scandium carbodiimide (C2/m), gap: HSE06; the Bethe-Salpeter equation (on r2SCAN's bands); binding energy of the lowest singlet exciton by the Bethe-Salpeter equation 0.858 eV; height of the first bright exciton above the lowest singlet 0.000 meV; total oscillator strength of the first bright exciton 1.58 per nm³; best-polarised oscillator strength of the first bright exciton 4.7 per nm³; height of the lowest singlet exciton above the lowest triplet 213.2 meV
double perovskite Tl₂NiMnO₆; HSE06 hybrid DFT; largest atomic moment 2.71 μB; magnetisation 0.54 T; lead of parallel spins over the best other order 3 meV per magnetic atom
KPd2Te3 (R-3m); r2SCAN+rVV10; density 6.02 g/cm³; energy above competing phases 6 meV/atom; cohesive energy 3.48 eV/atom
RbSr(CO₃)F (P-6m2); r2SCAN, of the electrons alone, at long wavelengths; refractive index 1.520; birefringence 0.104
sodium scandium oxide NaScO₂ (Fddd), gap: G0W0; the Bethe-Salpeter equation (on r2SCAN's bands, from G0W0's gap); calculated photon energy of the first bright exciton (counted from G0W0's gap) 6.00 eV
Sc3TcAl3Ge2 (P-62m); r2SCAN meta-GGA; energy above competing phases 15 meV/atom; states at Fermi level 0.42 per eV per atom
intermetallic NbBeGa₂ (I4/mmm); anisotropic Eliashberg theory in r2SCAN; superconducting temperature by anisotropic Eliashberg theory in r2SCAN 0.1 K
OsPTe (P2₁/c); r2SCAN meta-GGA; density 10.25 g/cm³; energy above competing phases -54 meV/atom; cohesive energy 5.02 eV/atom
Pt2GaAl3 (P-4m2); r2SCAN+rVV10; width of the hyperbolic range of photon energy 0.00 eV; chroma C* 23; lightness L* 93; redness a* -6; yellowness b* 22; least plasma energy over polarisations 7.45 eV
intermetallic LuY₄In₃ (P-31m); r2SCAN meta-GGA (remark: the magnetic order is undecided); magnetic moment 0.10 μB/atom
potassium bicarbonate (P1); DFT (PBEsol); formation energy -1.59 eV/atom
intermetallic MgAuIn (F-43m); r2SCAN meta-GGA; volume 22.4 Å³/atom